Simulation summary

| Formula | System | Theory | Remark | Orders of magnitude by which uptake on Cu(111) is faster than on SiOCH at 150 °C | Orders of magnitude by which uptake on Cu(111) is faster than on SiOCH at 250 °C | Orders of magnitude by which uptake on Cu(111) is faster than on SiOCH at 350 °C |
|---|---|---|---|---|---|---|
| bare Cu(111) versus methylated amorphous SiO2 (SiOCH model) with 2.8 Si-CH3 per nm² and 1.4 OH per nm² | initial uptake of tetrakis(dimethylamido)zirconium with no inhibitor, under 10 Pa of precursor | transition-state theory on r2SCAN+rVV10 (no better than guessing on published processes) | this method missed its lab check on sticking probabilities; first steps on ideal surfaces, not a film's selectivity; one patch of a glass that a learned potential made; the slab may have a lower form; this approach missed its lab check on selectivity; uptake on Cu(111) may be too high; uptake on SiOCH may be too high | 0.0 | 0.0 | 0.0 |